[DFT (PBEsol)] Zn₃SnSeTe₃ (P4/mmm): bulk modulus = 57 GPa